Calculated properties

| Crystal | Symmetry | Case | Theory | Remark | Result |
|---|---|---|---|---|---|
| Pt2Cd | I41/amd | (116) surface | RPBE | - | surface formation energy 0.93 J/m² |
| cubic FeTeSe | P2_13, no. 198 | neutral selenium vacancy, μ_Se at the Se-rich limit | r2SCAN+rVV10 | - | formation energy 3.18 eV |
| MgGeTeO6 | P42nm | - | r2SCAN | - | total magnetic moment per atom 0.00 Bohr magnetons per atom |
| rhombohedral Sr24Ca7PdO32 | R3m, no. 160 | - | r2SCAN | - | bulk elastic modulus 90 GPa |
| monoclinic Ga24TiSi7C8N24 | Cm, no. 8 | - | r2SCAN | - | r2SCAN electronic dielectric constant 5.79 |
| Heusler Co2MnGa | Fm-3m | (001) surface | r2SCAN | on the Co side of (001), with the saddle 0.18 eV below the gas | dissociative adsorption barrier of gas-phase H2O (r2SCAN) 0.00 eV |
| cubic HfNb3C4 | Pm-3m, no. 221 | dilute B dopant | r2SCAN | - | heat of solution of boron on the carbon sublattice -0.08 eV; heat of solution of boron on the carbon sublattice at the solubility limit 0.50 eV; volume change per B atom substituting for C 2.0 Å^3 |
| tetragonal Ag2BeSnS4 | I-42m, no. 121 | - | r2SCAN+rVV10 | - | ΔE_f -0.51 eV atom⁻¹ |
| 6H-CaAlSi | P6_3/mmc, no. 194 | - | PBEsol | - | G-modulus 43 GPa; modulus of elasticity in tension 104 GPa |
| rhombohedral Sc2CdO | R-3m, no. 166 | - | r2SCAN | - | calculated VBM–CBM gap 0.00 eV |
| CuGa5Se8 | P-42m | - | r2SCAN+rVV10 | - | E_b (hydrogenic donor) 17.8 meV; effective Bohr radius of a hydrogenic donor 37.2 Å; effective static dielectric constant seen by a point charge 10.9 |
| monoclinic Ra2V3O9 | Cc, no. 9 | - | r2SCAN+U | - | total magnetic moment per atom 0.00 Bohr magnetons per atom |